DFT results

According to DFT (LDA), Nb3Cl8 (P-3m1) (remark: doubtful: it includes the strain energy of another functional's geometry) has an enthalpy of formation of -1.6 eV atom⁻¹. In the lab, it shows a formation enthalpy of -1610 kJ/mol (Nb3Cl8 type).